DFT results

We ran r2SCAN ΔSCF on HSE06 geometries on a Si atom (bonded to 1 O at 1.62 Å and 3 Si at 2.31 to 2.32 Å; bonded to the added O; 8.7 Å into the Si from the other interface) at interstitial O (charge 0; 8.1 Å into the Si from the interface) in a stack of SiO$_2$/Si(001) under 1.5% biaxial compressive strain (remark: atoms' shifts narrowly missed their lab check; one small model of the interface; the frozen core made Si's shifts 12% too large in test molecules) and found that its Si 2p binding energy shift with respect to the same atom without the defect is 0.57 eV. We ran r2SCAN ΔSCF on HSE06 geometries on a Si atom (bonded to 4 C at 1.87 to 1.95 Å; 3.0 Å from the defect's centre; 3.8 Å into the 4H-SiC from the interface) at a Si vacancy (charge -1; spin moment 1 μB; 2.2 Å into the 4H-SiC from the interface) in a stack of SiO$_2$/4H-SiC(11-20) (remark: atoms' shifts narrowly missed their lab check; one small model of the interface; the mean of any spin-split line; includes a wider rearrangement of the stack; atoms move off their sites; the frozen core made Si's shifts 12% too large in test molecules) and found that its Si 2p binding energy shift with respect to the same atom without the defect is -0.32 eV.